Task: estimate the r2SCAN with HSE06 band edges result for a F_{O} center in ZnBa₂Ge₂O₇ (space group #113) (8f site at (0.08, 0.18, 0.81), most favorable growth conditions for the defect).
Answer: formation energy with Fermi level at valence band top (charge +1) -2.02 eV, formation energy with Fermi level at valence band top (charge 0) 1.76 eV and formation energy with Fermi level at valence band top (charge -1) 4.86 eV

Q: What does r2SCAN+rVV10 with HSE06 band edges give for a V_{S} center in hafnium titanium sulfide Hf₂TiS₆ (space group #12) (Wyckoff position 4i (0.37, 0, 0.98), at the chemical potential limit that most favours the defect) (remark: further charges may be stable)?
A: The formation energy with Fermi level at valence band top (charge +1) is 0.69 eV.